Calculated properties

Crystal  Symmetry  Case  Functional  Remark  Surface energy [J/m2]
Cu₃Ni₂Pt(112̄0) slab  P3m1, No. 156  5.2-Å-thick slab  EAM (force field)  -  2.06
MnScGe(101̄0) slab  P6̄2m, No. 189  11.3-Å-thick slab  PBEsol  -  2.06
Al₃As₂Sb(101̄0) slab  P6₃mc, No. 186  3.6-Å-thick slab  MACE-MPA-0+D3(BJ) (machine-learned potential)  -  0.71
ordered Hf₂.₅Zr₀.₅Co₂(1 1 0) slab  P4/mmm, No. 123  8.9-Å-thick slab  PBEsol  -  1.81
LaPdCd  P-62m  (10-10) surface, 6.6 Å film  HSE06  doubtful: it includes the strain energy of another functional's geometry  1.09
NiPdIr₂(112̄0) slab  R3̄m, No. 166  6.7-Å-thick slab  MACE-MPA-0 (machine-learned potential)  -  2.29
Ti₆CN₃(1 0 0) slab  P2₁/m, No. 11  8.0-Å-thick slab  PBEsol  -  2.67
Zn₂AuMg₃(1 1 0) slab  P4/mmm, No. 123  9.3-Å-thick slab  r2SCAN  doubtful: the cells may differ in a second way, such as a distortion that only some of them made, so their differences needn't come from the stated change  0.82
HfTiNbSi6  Imm2  (110) surface, 6.9 Å film  r2SCAN  -  1.56
AuMoZr₂(1 1 0) slab  P4/mmm, No. 123  4.8-Å-thick slab  HSE03+SOC  doubtful: it includes the strain energy of another functional's geometry  1.77
InRh₃(1 0 0) slab  Pmmn, No. 59  9.0-Å-thick slab  r2SCAN  -  1.57
TiW6  R-3  (11-20) surface, 17.6 Å film  optB88-vdW  doubtful: it includes the strain energy of another functional's geometry  3.63